DFT results

We ran LDA on A15 Nb3Au and found that its m_spin(Nb) is 0.00 μB.